First-principles data

| Formula | Symmetry | Case | Method | Remark | Result |
|---|---|---|---|---|---|
| RuCuAl4 | No. 123 | neutral B interstitial (B_i), periodic cell with 24 atoms | DFT (PBEsol) | - | largest shift of a host atom 0.190 Å |
| Y4MgZnS8 | No. 216 | P substitutional on S (P_S) (next to 1 Zn), 6.25% P substitution | WC | doubtful | theoretical widest gap near the Fermi level 0.282 eV |
| GaAlSb2(11-20) slab | No. 156 | film thickness 11.0 Å | DFT (PBE) | - | mean distance to the nearest neighbour 2.673 Å; distance between the film's outermost nuclei 9.262 Å; shortest distance between two atoms 2.645 Å |
| Co3NiSi8 | No. 65 | neutral B interstitial (B_i), periodic cell with 24 atoms | DFT (PBE) | - | density of states within about 0.4 eV of the Fermi level 0.208 states/eV per atom |
| CuZnO2(11-20) slab | No. 156 | film thickness 4.8 Å | DFT (PBEsol) | - | work function 5.55 eV |
| HfTi3O8 | No. 65 | neutral Ti-site vacancy (V_Ti) (site 2 of 2), 24-atom host supercell, chemical potentials taken from the elemental phases | DFT-LDA | doubtful: it includes the strain energy of another functional's geometry | formation energy 16.07 eV |
| SnGeSi2O8 | No. 65 | neutral Si-site vacancy (V_Si), 24-atom host supercell, chemical potentials taken from the elemental phases | DFT (PBE) | - | formation energy 12.82 eV |
| wurtzite magnesium telluride | No. 186 | neutral Te-site vacancy (V_Te), 36-atom supercell, Mg-rich conditions | PBEsol+D3 | doubtful: it includes the strain energy of another functional's geometry | formation energy 2.26 eV |